{"formula": "low-density a-SiO₂", "case": "reaction Si-O + NH3 → Si-NH2 + H-O of one molecule with one Si-O bond, at one 1.61 Å bond picked as typical, with the attacked Si bonded to 4 O, and the leaving O to 2 Si at an angle of 146° to the bond", "xc": "r²SCAN+rVV10", "remark": "the glass is a bond-switching model; the starting state may be no true minimum", "zero-point energy correction to the pre-reaction complex energy (relative to the free gas and the empty glass) [eV]": 0.04}